RhBi3 (Pnma), (001) surface | RPBE (remark: on (001), next to Bi) | RPBE activation energy for O$_2$* dissociation 0.39 eV | dissociative chemisorption energy of O$_2$ with fragments on neighbouring sites at the RPBE level -2.53 eV
Pd3B (Pnma), (001) surface | RPBE (remark: on (001), next to B and Pd) | RPBE activation energy for O$_2$* dissociation 0.254 eV | dissociative chemisorption energy of O$_2$ with fragments on neighbouring sites at the RPBE level -2.82 eV
Ca$_2$Pt$_7$InAs$_3$(116) (I-4m2, No. 119) | RPBE (remark: on (116), next to Ca and Pt) | RPBE activation energy for O$_2$* dissociation 0.431 eV | dissociative chemisorption energy of O$_2$ with fragments on neighbouring sites at the RPBE level -2.29 eV
Sr$_3$Ag$_4$Ge$_4$(114) (Immm, No. 71) | RPBE (remark: on (114), next to Ge and Sr) | RPBE activation energy for O$_2$* dissociation 0.14 eV
CuGeAs$_2$(001) (I-42d, No. 122) | RPBE (remark: on (001), next to As, Cu and Ge) | RPBE activation energy for O$_2$* dissociation 0.06 eV
Ca$_2$ScPt$_7$As$_3$(001) (I-4m2, No. 119) | RPBE (remark: on the Ca side of (001), next to Ca) | RPBE activation energy for O$_2$* dissociation 0.38 eV